{"compound": "amorphous Al2O3 with 7.2 OH/nm²", "system": "inhibitor layer of HCOOH (bound by HCOOH + OH* → CHO2* + H2O), 1.11 nm² cell", "method": "optB88-vdW//r²SCAN+rVV10", "remark": "r2SCAN+rVV10 missed its lab check on layers' densities and losses; one patch of a glass that a learned potential made; sensitive to the site; the slab has a lower form", "incremental reaction energy per molecule from 0 to 0.9 molecules per nm² [eV]": -0.66, "incremental reaction energy per molecule from 0.9 to 1.8 molecules per nm² [eV]": -0.73, "incremental reaction energy per molecule from 1.8 to 2.7 molecules per nm² [eV]": -0.11, "incremental reaction energy per molecule from 2.7 to 3.6 molecules per nm² [eV]": -0.37, "incremental reaction energy per molecule from 3.6 to 4.5 molecules per nm² [eV]": -0.02, "incremental reaction energy per molecule from 4.5 to 5.4 molecules per nm² [eV]": 0.45}
{"compound": "bare m-HfO2(001) surface", "system": "ordered monolayer of the alcohol C12H26O (R-OH → RO* + H*, R = dodecyl, H* on a surface anion)", "method": "BEEF-vdW on rev-vdW-DF2 geometries", "remark": "not checked against measurements; a small difference, which magnifies errors; at one density or more, includes a rearrangement of the surface", "differential reaction energy per molecule from 2.53 to 3.79 molecules/nm² (negative = favorable) [eV]": -1.8}
{"compound": "methylated amorphous SiO2 (a model of SiOCH), with 2.8 Si-CH3 and 1.4 OH per nm²", "system": "inhibitor layer of tris(dimethylamino)(methyl)silane (bound by SiMe(NMe2)3 + H* → SiC5H15N2* + C2H7N), 1.45 nm² cell", "method": "optB88-vdW//r²SCAN+rVV10", "remark": "r2SCAN+rVV10 missed its lab check on layers' densities and losses; another form might fill its gaps; one patch of a glass that a learned potential made; the slab may have a lower form", "incremental reaction energy per molecule from 0 to 0.7 molecules per nm² [eV]": -1.34, "incremental reaction energy per molecule from 0.7 to 1.4 molecules per nm² [eV]": 0.09}
{"compound": "amorphous Si3N4 with surface densities of 4.3 NH2 and 4.3 NH per nm²", "system": "inhibitor layer of butyltrihydroxysilane (bound by Si(nBu)(OH)3 + NH2* → SiC4H11O3* + NH3), 1.16 nm² cell", "method": "ωB97M-V//r²SCAN+rVV10", "remark": "r2SCAN+rVV10 missed its lab check on layers' densities and losses; one patch of a glass that a learned potential made; the slab has a lower form", "incremental reaction energy per molecule from 0 to 0.9 molecules per nm² [eV]": -1.65, "incremental reaction energy per molecule from 0.9 to 1.7 molecules per nm² [eV]": -1.70, "incremental reaction energy per molecule from 1.7 to 2.6 molecules per nm² [eV]": -1.49, "incremental reaction energy per molecule from 2.6 to 3.4 molecules per nm² [eV]": -1.36, "incremental reaction energy per molecule from 3.4 to 4.3 molecules per nm² [eV]": -1.06}